[r2SCAN meta-GGA] orthorhombic Rh2PtIn3 (space group Immm): net magnetization = 0.0 Bohr magnetons per atom
[r2SCAN meta-GGA] Ta2W4PdAu (space group Pmma): net magnetization = 0.0 Bohr magnetons per atom
[r2SCAN+U+rVV10] La3MoO6 (space group R-3) (remark: the magnetic order is undecided): net magnetization = 0.0 Bohr magnetons per atom
[r2SCAN meta-GGA] monoclinic MnSc2Se2S2 (space group Cm): net magnetization = 0.0 Bohr magnetons per atom